First-principles data

Formula; System; Theory; Remark; Result
thermal ALD of CoSi on Co/Si-terminated CoSi(100) from Co(CH2CHCH2)(CO)3, then Si3H8; doses: 10 Pa for 2 s then 100 Pa for 10 s, with 5 s purges; a mean-field microkinetic model on r²SCAN+rVV10//rev-vdW-DF2 (worse than guessing on published processes); "this model missed its lab check; growth from the precursor alone may be false; the model has no sink for the precursor's carbon, so any that stays limits growth; the slab's lower magnetic state isn't used; unlimited, CVD-like growth from an endless supply of gas, off the film's composition, with solid SiC favoured"; "net Co atom uptake per ALD cycle at 400 °C 0.30 atoms/nm²; net Si atom uptake per ALD cycle at 400 °C 0.60 atoms/nm²"
thermal ALD of CoSi2 on Si-terminated CoSi2(111) from Co(EtCp)2, then SiH2Cl2; doses: 10 Pa for 2 s then 100 Pa for 10 s, with 5 s purges; a mean-field microkinetic model on optB88-vdW//rev-vdW-DF2 (worse than guessing on published processes); "this model missed its lab check; growth from the precursor alone may be false; the model has no sink for the precursor's carbon, so any that stays limits growth; no growth of CoSi2, with solid C favoured; that may be false, as this functional puts deposition too far uphill; not yet steady"; "net Co atom uptake per ALD cycle at 300 °C 0.13 atoms/nm²; net Si atom uptake per ALD cycle at 300 °C 0.26 atoms/nm²"